Simulation summary

According to r2SCAN+rVV10, I$_{\mathrm{Te}}$ in Ga$_2$S$_2$Te (space group #109) (1 in 6) has a substitutional energy of 1.08 eV.

At the r2SCAN level, Sc$_{\mathrm{Nb}}$ (site 3 of 7) in Ti$_3$Nb$_{13}$ (space group #38) (1 in 26) shows a substitutional energy of 0.52 eV.

At the SCAN level, In substituting for Ti in TiPtS4 (space group P-3m1) (1 in 4) (remark: doubtful: it includes the strain energy of another functional's geometry) shows a substitutional energy of 3.86 eV.

According to r2SCAN+SOC, Se$_{\mathrm{P}}$ (5-fold site) in Ca$_2$Ni$_4$ZnP$_3$ (space group #21) (1 in 9) (remark: doubtful: it includes the strain energy of another functional's geometry) has a substitutional energy of 0.12 eV.

At the PBEsol level, Zr substituting for La in LaRh2Cu4 (space group I4/mmm) (1 in 4) shows a substitutional energy of 0.45 eV.

According to PBEsol, Cd$_{\mathrm{Sc}}$ in Sc$_2$InAlN$_4$ (space group #65) (1 in 8) has a substitutional energy of 6.41 eV.

According to MACE-MPA-0 (machine-learned potential), W$_{\mathrm{Hf}}$ in HfCo$_4$Ga$_3$ (space group #123) (1 in 4) has a substitutional energy of 1.49 eV.

At the r2SCAN+rVV10 level, Sb$_{\mathrm{S}}$ (next to 1 Be and 3 Zn) in BeCdZn$_2$S$_4$ (space group #160) (1 in 16) (remark: doubtful: it includes the strain energy of another functional's geometry) shows a substitutional energy of 3.89 eV.

According to optB88-vdW, Au$_{\mathrm{W}}$ in WAlO$_4$ (space group #12) (1 in 6) (remark: doubtful: it includes the strain energy of another functional's geometry) has a substitutional energy of 7.84 eV.

According to HSE06, P substituting for O (next to 4 Lu) in Lu2Ir2O7 (space group Fd-3m) (1 in 28) (remark: doubtful: the cells may be in different spin or electronic states, so their differences needn't come from the stated change) has a substitutional energy of 8.70 eV.

At the r2SCAN level, Lu$_{\mathrm{Y}}$ (15-fold site) in Y$_5$Sn$_3$ (space group #193) (1 in 20) shows a substitutional energy of 0.29 eV.

According to r2SCAN+SOC, In$_{\mathrm{Cu}}$ in fcc copper (1 in 27) (remark: doubtful: it includes the strain energy of another functional's geometry) has a substitutional energy of 0.28 eV.

According to r2SCAN+SOC, Cl$_{\mathrm{Ge}}$ in hexagonal-diamond germanium (space group #194) (1 in 36) has a substitutional energy of 1.80 eV.

According to r2SCAN, S substituting for Te in Sc2SbTe (space group P4/mmm) (1 in 8) has a substitutional energy of -1.40 eV.

At the rSCAN level, Sn$_{\mathrm{As}}$ (site 6 of 6) in InGa$_3$Al$_2$As$_6$ (space group #1) (1 in 12) (remark: doubtful: it includes the strain energy of another functional's geometry) shows a substitutional energy of 2.39 eV.

According to MS-PBEl, Br$_{\mathrm{O}}$ in β-beryllia (1 in 32) (remark: doubtful: it includes the strain energy of another functional's geometry) has a substitutional energy of 11.68 eV.

According to vdW-DF3-opt1, Cd$_{\mathrm{Zn}}$ in La$_4$Pt$_3$Zn (space group #25) (1 in 4) (remark: doubtful: it includes the strain energy of another functional's geometry) has a substitutional energy of 0.21 eV.

At the PBEsol level, Ru substituting for Ir in MgMoIr2 (space group P4/mmm) (1 in 16) shows a substitutional energy of 0.78 eV.

According to PBEsol, Si$_{\mathrm{B}}$ (next to 2 N) in B$_5$N$_2$P$_2$As (space group #119) (1 in 25) has a substitutional energy of 1.22 eV.

At the rVV10 level, Bi substituting for Te (next to 1 Ti and 2 Zr) in ZrTiTe4 (space group P2/m) (1 in 16) shows a substitutional energy of 1.33 eV.

At the PET-OMat-S (machine-learned potential) level, Ag$_{\mathrm{Ir}}$ in TiIrCo$_6$ (space group #123) (1 in 4) shows a substitutional energy of 1.32 eV.

According to r2SCAN+rVV10+SOC, In$_{\mathrm{Au}}$ in Ni$_2$AuSn$_4$ (space group #166) (1 in 4) (remark: doubtful: it includes the strain energy of another functional's geometry) has a substitutional energy of 0.59 eV.

According to PET-OMat-S (machine-learned potential), Ge$_{\mathrm{C}}$ (next to 6 Cr) in TaCrGaC (space group #164) (1 in 8) has a substitutional energy of 2.56 eV.

According to rev-vdW-DF2, Sn substituting for In in Pd8In2Bi (space group Cmmm) (1 in 6) (remark: doubtful: it includes the strain energy of another functional's geometry) has a substitutional energy of 0.25 eV.

At the r2SCAN level, H$_{\mathrm{O}}$ in B3 zinc(II) oxide (1 in 16) (remark: doubtful) shows a substitutional energy of 4.70 eV.

At the r2SCAN+SOC level, Bi$_{\mathrm{Sb}}$ (next to 3 Ca, 1 Hf and 2 Zr) in Ca$_2$HfZrSb$_4$ (space group #10) (1 in 16) (remark: doubtful: it includes the strain energy of another functional's geometry) shows a substitutional energy of 0.58 eV.

At the HSE06 level, Pb$_{\mathrm{Pd}}$ in PdCu$_3$N (copper palladium nitride) (space group #221) (1 in 8) shows a substitutional energy of 2.64 eV.

According to r2SCAN, Zn substituting for Al (6-fold site) in Y3Ag2Al7 (space group C2/m) (1 in 21) has a substitutional energy of 0.24 eV.

At the rVV10 level, Br$_{\mathrm{Se}}$ in Pt$_5$S$_8$Se$_2$ (space group #164) (1 in 6) shows a substitutional energy of 0.26 eV.

At the PBEsol level, As$_{\mathrm{Nb}}$ in wolframite-type indium niobate (1 in 4) shows a substitutional energy of 5.49 eV.

At the vdW-DF2 level, Ir substituting for Nb in BaNb2O6 (space group Pbam) (1 in 8) (remark: doubtful: it includes the strain energy of another functional's geometry) shows a substitutional energy of 8.71 eV.

According to PBEsol, Nb$_{\mathrm{Hf}}$ in half-Heusler HfIrSb (1 in 16) has a substitutional energy of 2.05 eV.